First-principles data

At the DFT (r2SCAN) level, interstitial F at the coincidence interface of C54 TiSi2(001) with bcc Ta(110) (interfacial solute concentration 1 atom per 1.18 nm², surface meshes matched 6:15, azimuthal rotation 10.7°, epitaxial strains in Ta of 1.6% and 0.2%, Miller indices for a < b < c) (remark: not checked against measurements; an idealized interface, with no sites tried inside the Ta) shows a segregation energy from an interstitial site in bulk TiSi2 (negative if bound) (most stable site) of -1.92 eV.

At the PBEsol ΔSCF on r²SCAN+rVV10 geometries level, a C atom (bonded to 3 H and C) of intact adsorbed Si(nPr)(OMe)3 on dehydrated amorphous SiO2 with strained, exposed Si sites and 1.4 free OH/nm² (θ = 0.69 nm⁻²) (remark: its lab check passed, but had no case like this; one small patch, and a learned potential made the glass; the surface is metastable, as it has a lower form) shows a core-level C 1s binding energy (from the vacuum level of the adsorbate-free surface, calibrated to one measured line) of 290.99 eV.

At the r²SCAN with HSE06 band edges + a polaron self-interaction correction level, Be on Sc's site in ScAl7N8 in Cm (an ordered alloy) (remark: the host's gap may be too narrow; this method missed its lab check) shows a transition level above valence band (0/-1) of 1.52 eV and a transition level below conduction band (0/-1) of 3.82 eV.

According to r²SCAN+rVV10, a freestanding (101)-oriented ZrO2 thin film 16 cation layers thick, cut from the ferroelectric orthorhombic Pca2_1 phase (polar axis along c, clean surfaces, labeled by the as-cut polarization) (remark: not checked against measurements; the film left that phase as it relaxed, and what it became depends on the search) has a mean cation Bader charge in cation layer 13 (counted from the polarization's positive face) of 2.68 e, a mean cation Bader charge in cation layer 14 (counted from the polarization's positive face) of 2.68 e, a mean cation Bader charge in cation layer 15 (counted from the polarization's positive face) of 2.65 e and a mean cation Bader charge in cation layer 16 (counted from the polarization's positive face) of 2.60 e.

According to ωB97X-D3(BJ), the transition state of the gas-phase protolysis Ir(EtCp)(cod) + N2H4 → Ir(NH2NH)(cod) + EtCpH (singlet path; EtCpH: 1-ethylcyclopentadiene, cod: 1,5-cyclooctadiene) has a magnitude of the imaginary frequency of 689 cm-1 and a total Hirshfeld charge on the first reactant's atoms of 0.05 e.

According to r²SCAN molecular dynamics, one impact of a neutral 35 eV Ar atom on bare Cu(111) (incident along the normal, aimed at a point 0.1 Å from the highest Cu atom, on a line that passes 0.10 Å from Cu at the top and 1.36 Å from Cu 2.1 Å below the top, slab at 0 K) (remark: not checked against measurements; a longer run might end differently; one trajectory, not a mean) has a number of the slab's bonds left broken of 0.00.

According to ωB97M-V//ωB97X-D3(BJ), the reaction CoF2(NH2)⁺(g) → CoF(NH2)(g) + F⁺(g) (remark: not checked against measurements; a ground state's spin is unsure) has a dissociation energy at 0 K of 10.64 eV.

According to r²SCAN-D4/SMD//B3LYP-D4, Cl⁻-mediated splitting of Ga(OH)2(H2O)-NHGa(OH)2(H2O) (GaN model cluster) at its Ga–N bond under aqueous conditions (microsolvated by 3 extra waters, 1 mol/L etchant, metal binds the entering ligand first) (remark: this method missed its lab check; includes the metal's uptake of water; the metal may hold too few waters; forms with a further bridge, which can be much lower, were left out) has a Gibbs energy of the reactant complex relative to the separated reactants (25 °C) of -7.2 kJ/mol, a Gibbs energy of the intermediate relative to the separated reactants (with the bond whole and a new group other than water on the metal, 25 °C) of -18.6 kJ/mol, a Gibbs energy of the second transition state relative to the separated reactants (Ga-N breaks, 25 °C) of 34.1 kJ/mol and a Gibbs energy of the product complex relative to the separated reactants (25 °C) of -32.9 kJ/mol.

At the scalar-relativistic MP2 level, a neutral H atom interacting with a neutral S atom in vacuum (lowest electronic state found, relative to the separated-atom limit) (remark: not checked against measurements) shows an interaction energy (0.25 Å apart) of 269.3 eV, an interaction energy (0.3 Å apart) of 191.2 eV, an interaction energy (0.35 Å apart) of 141.2 eV, an interaction energy (0.4 Å apart) of 106.2 eV, an interaction energy (0.45 Å apart) of 80.27 eV and an interaction energy (0.5 Å apart) of 60.51 eV.

At the transition-state theory on rev-vdW-DF2//r²SCAN+rVV10 level, MoCl5 adsorbed on a full inhibitor layer of acetic acid (bound by AcOH → C2H3O2* + H*; 3.2 per nm²), less one molecule per cell, on pristine C54-TiSi2(001) (1.57 nm² periodic slab model) (remark: not checked against measurements; the slab has a lower form; with estimated vibrations) shows a Arrhenius activation energy of molecular desorption (400 °C) of 3.60 eV, a log10 of the rate constant of molecular desorption in s⁻¹ (250 °C) of -15.3, a log10 of the rate constant of molecular desorption in s⁻¹ (400 °C) of -7.6 and a log10 of the rate constant of molecular desorption in s⁻¹ (550 °C) of -2.7.

According to r²SCAN-D4//ωB97X-D3(BJ), the gas-phase dissociative electron attachment e⁻ + AlH3(NHMe2) → AlH3⁻ + HNMe2 (remark: not checked against measurements) has a thermochemical threshold energy at 0 K of 0.84 eV.

According to r²SCAN with half a core hole, an O atom (neighbours Ga at 1.83 Å (which has 4 O), Zn at 2.00 Å (4 O), In at 2.05 Å (4 O)) in InGaZnO4 in the amorphous phase (no defects, quench no. 7, restructured to lower energy, spectral broadening 1 eV, energy calibration based on the experimental peak position of ZnO) (remark: not checked against measurements; a learned potential made the glass) has a peak cross-section of the O K-edge absorption (1st of 3 peaks) of 0.84 Mb, a peak cross-section of the O K-edge absorption (2nd of 3 peaks) of 1.14 Mb and a peak cross-section of the O K-edge absorption (3rd of 3 peaks) of 0.45 Mb.